Si₂Cl₆ adsorbed on the CO-precovered Si-terminated Mo₃Si(110) surface (3.0 CO/nm²), slab cell with a surface area of 1.35 nm² / r²SCAN+rVV10//rev-vdW-DF2 (remark: the same calculation in rev-vdW-DF2 missed its lab check on clean surfaces; it binds differently on the clean surface) / ΔE_ads relative to the clean surface (positive = weaker adsorption) 0.00 eV
H₂ adsorbed on Ru(0001) already carrying 11.8 F adatoms per square nanometre, slab cell with a surface area of 1.02 nm² / optB88-vdW//rev-vdW-DF2 (remark: the same calculation in rev-vdW-DF2 missed its lab check on clean surfaces; it may split as it lands; it binds differently on the clean surface) / ΔE_ads relative to the clean surface (positive = weaker adsorption) 0.37 eV
MoF6 adsorbed on Si-terminated tetragonal MoSi2(112) precovered with 6.5 CH3 per nm², 1.24 nm² cell / r²SCAN+rVV10//rev-vdW-DF2 (remark: the same calculation in rev-vdW-DF2 missed its lab check on clean surfaces; the surface itself rearranges; the layer rearranges into a higher form than its reference, and a lower one may exist; a ligand has nearly left the adsorbed molecule; the layer has a lower arrangement that the search missed; may include a further rebuilding of the surface) / ΔE_ads relative to the clean surface (positive = weaker adsorption) 1.72 eV
AlI3 adsorbed on Al/Sc-terminated Al3Sc(111) precovered with 3.0 (Cp) per nm², 2.03 nm² cell / r²SCAN+rVV10//rev-vdW-DF2 (remark: the same calculation in rev-vdW-DF2 missed its lab check on clean surfaces; an adsorbed state may be short-lived; may include a further rebuilding of the surface; the clean surface's cell may differ in width; it binds differently on the clean surface) / ΔE_ads relative to the clean surface (positive = weaker adsorption) 1.37 eV
BH₂ adsorbate on Ir(111) precovered with acetylacetonate (acac) at an areal density of 1.9 nm⁻², 1.61 nm² cell, acac: acetylacetonate / r²SCAN+rVV10//rev-vdW-DF2 (remark: the same calculation in rev-vdW-DF2 missed its lab check on clean surfaces; the clean surface's cell may differ in width) / ΔE_ads relative to the clean surface (positive = weaker adsorption) 0.12 eV
NH3 adsorbed on Rh(211) precovered with 1.7 (Cp) per nm², 1.78 nm² cell / optB88-vdW//rev-vdW-DF2 (remark: the same calculation in rev-vdW-DF2 missed its lab check on clean surfaces; the search may have missed a lower arrangement of the layer; the clean surface's cell may differ in width) / ΔE_ads relative to the clean surface (positive = weaker adsorption) 0.20 eV
Si₃H₈ on the Si-terminated (10-12) surface of NbSi₂ precovered with 16.3 F/nm², slab cell with a surface area of 1.53 nm² / RPBE//rev-vdW-DF2 (remark: the same calculation in rev-vdW-DF2 missed its lab check on clean surfaces; the surface itself rearranges; the layer rearranges into a lower form than its reference; it may split as it lands; an adsorbed state may be short-lived; the layer has a lower arrangement that the search missed; may include a further rebuilding of the surface; it binds differently on the clean surface) / ΔE_ads relative to the clean surface (positive = weaker adsorption) 0.63 eV
HCOO(ads) on Mo(110) with an initial EtCp coverage of 2.3 per nm², slab cell with a surface area of 1.75 nm² / r²SCAN+rVV10//rev-vdW-DF2 (remark: the same calculation in rev-vdW-DF2 missed its lab check on clean surfaces; the clean surface's cell may differ in width) / ΔE_ads relative to the clean surface (positive = weaker adsorption) 0.02 eV
CH₃ on θ-CuAl₂(001), Al-terminated, precovered with dmap at 3.3 nm⁻², 1.83 nm² cell, dmap: 1-dimethylamino-2-propoxide / rev-vdW-DF2 (remark: this method missed its lab check on clean surfaces; the clean surface's cell may differ in width) / ΔE_ads relative to the clean surface (positive = weaker adsorption) 0.03 eV
SiH₂I on Ni/Si-terminated NiSi(111) at an EtCp precoverage of 1.9 per nm², slab cell with a surface area of 1.54 nm² / rev-vdW-DF2 (remark: this method missed its lab check on clean surfaces; the clean surface's cell may differ in width) / ΔE_ads relative to the clean surface (positive = weaker adsorption) -0.03 eV
Ti(C6H6)2 adsorbed on Si-terminated C54-TiSi2(111) precovered with 3.9 N(CH3)2 per nm², 1.82 nm² cell / RPBE//rev-vdW-DF2 (remark: the same calculation in rev-vdW-DF2 missed its lab check on clean surfaces; it binds differently on the clean surface) / ΔE_ads relative to the clean surface (positive = weaker adsorption) 0.09 eV
AlH3(N(CH3)3) adsorbed on Al/Ir-terminated IrAl(110) precovered with 3.9 Al per nm², slab cell with a surface area of 1.02 nm² / optB88-vdW//rev-vdW-DF2 (remark: the same calculation in rev-vdW-DF2 missed its lab check on clean surfaces; the surface itself rearranges; it may split as it lands) / ΔE_ads relative to the clean surface (positive = weaker adsorption) 1.53 eV